| Formula | Space group | Functional | Second-order elastic constant C44 [GPa] | ν_VRH | Longitudinal wave speed c_L in a polycrystal [km/s] | S-wave velocity of the polycrystalline material [km/s] | Debye temperature from elastic wave velocities [K] |
|---|---|---|---|---|---|---|---|
| GeO6SnZn2 | R3 | SevenNet-0+D3(BJ) (machine-learned potential) | 20.59 | 0.388 | 5.767 | 2.468 | 374.7 |
| GaMgPt6 | P4/mmm | MACE-MPA-0 (machine-learned potential) | 91.36 | 0.346 | 4.022 | 1.953 | 262.5 |